Computed values

Compound & Space group & Method & ΔEf [eV per atom] \\
\hline
orthorhombic Ba1 N2 Si1 & Cmce & r²SCAN & -1.4 \\